DFT results

| Crystal | System | Theory | Remark | O 1s binding energy shift in the initial-state approximation, relative to the O mean in the pristine film [eV] | Initial-state oxygen 1s core-electron binding energy minus that of the same atom without the defect [eV] |
|---|---|---|---|---|---|
| amorphous form of InGaZnO4 | O atom (bonded to 1 In and 2 Ga; 3.14 Å from the defect) at an O vacancy (charge 0; the missing O was bonded to 2 In and 1 Ga; nearest metals In at 1.4 Å, Ga at 1.7 Å, In at 2.2 Å, Ga at 3.7 Å and Ga at 3.7 Å) | r2SCAN | not checked against measurements; a learned potential made the glass; with the core hole its sign may differ | 0.04 | 0.04 |
| amorphous In-Ga-Zn oxide (In:Ga:Zn = 5:1:3) | O atom (bonded to 2 In and 2 Zn; 2.67 Å from the defect) at an O vacancy holding two H (charge 0; as two H on metals; the missing O was bonded to 2 In and 1 Zn; nearest metals In at 2.1 Å, In at 2.1 Å, Zn at 2.2 Å, In at 3.2 Å and Zn at 3.2 Å) | r2SCAN | not checked against measurements; a learned potential made the glass; with the core hole its sign may differ | -0.04 | 0.13 |
| a-In–Ga–Zn–O with cation ratio In:Ga:Zn = 1:2:1 | O atom (bonded to 1 In and 2 Ga; 3.25 Å from the defect) at an O vacancy holding one H (charge -1; as H on metal; the missing O was bonded to 1 In and 2 Ga; nearest metals In at 1.6 Å, Ga at 1.7 Å, Ga at 2.0 Å, Zn at 3.4 Å and In at 3.8 Å) | r2SCAN | not checked against measurements; a learned potential made the glass; metals trap two of the electrons, and in HSE06 such forms are almost never as stable as charge +1; without the cell's charged background, about 0.2 eV higher per unit of positive charge; with the core hole its sign may differ | -0.32 | -0.33 |
| a-In–Ga–Zn–O with cation ratio In:Ga:Zn = 2:1:1 | O atom (bonded to 2 In and 1 Zn; 3.70 Å from the defect) at an O vacancy holding two H (charge +2; as one H on metal and a hydroxyl; the missing O was bonded to 3 In and 1 Zn; nearest metals Zn at 1.8 Å, In at 2.1 Å, In at 2.4 Å, In at 2.4 Å and Ga at 3.8 Å) | r2SCAN | not checked against measurements; a learned potential made the glass; without the cell's charged background, about 0.2 eV higher per unit of positive charge; with the core hole its sign may differ | 0.30 | -0.01 |
| amorphous In-Ga-Zn oxide (In:Ga:Zn = 10:1:1) | O atom (bonded to 4 In; 2.92 Å from the defect) at interstitial H (charge -1; as a hydroxyl; nearest metals In at 2.6 Å, In at 2.7 Å, In at 2.7 Å, In at 2.8 Å and In at 2.9 Å) | r2SCAN | not checked against measurements; a learned potential made the glass; it may ionize in a larger cell; metals trap two of the electrons, and in HSE06 such forms are almost never as stable as charge +1; without the cell's charged background, about 0.2 eV higher per unit of positive charge; with the core hole its sign may differ | -0.12 | -0.20 |
| amorphous In-Ga-Zn oxide (In:Ga:Zn = 4:2:3) | O atom (bonded to 2 In and 2 Zn; 2.98 Å from the defect) at interstitial H (charge +1; as a hydroxyl; nearest metals Zn at 2.4 Å, In at 2.5 Å, Zn at 2.5 Å, In at 2.6 Å and In at 2.6 Å) | r2SCAN | not checked against measurements; a learned potential made the glass; without the cell's charged background, about 0.2 eV higher per unit of positive charge; with the core hole its sign may differ | 0.33 | 0.23 |
| amorphous In-Ga-Zn oxide (In:Ga:Zn = 2:1:3) | O atom (bonded to 2 In and 2 Zn; 3.22 Å from the defect) at an O vacancy (charge 0; the missing O was bonded to 2 In and 1 Zn; nearest metals Zn at 1.7 Å, In at 1.9 Å, In at 2.1 Å, In at 3.3 Å and Zn at 3.5 Å) | r2SCAN | not checked against measurements; a learned potential made the glass; it may ionize in a larger cell; with the core hole its sign may differ | -0.09 | 0.15 |
| amorphous oxide of In and Ga in the atomic ratio 1:1 | O atom (bonded to 1 In and 2 Ga; 3.48 Å from the defect) at an O vacancy (charge 0; the missing O was bonded to 1 In and 2 Ga; nearest metals Ga at 1.7 Å, Ga at 1.7 Å, In at 2.5 Å, In at 2.9 Å and Ga at 3.2 Å) | r2SCAN | not checked against measurements; a learned potential made the glass; with the core hole its sign may differ | -0.47 | 0.00 |